Simulation summary

We ran DFT (r2SCAN) on tetragonal LaFeBN in P4/nmm (remark: metallic, and in good metals electrons carry most of the heat) and found that its B/G ratio is 2.03, its longitudinal speed of sound is 5.86 km s⁻¹, its transverse sound velocity is 3.20 km s⁻¹, its mean acoustic wave velocity is 3.56 km s⁻¹, its Debye characteristic temperature is 447 K and its κph,min is 1.2 W/(m K).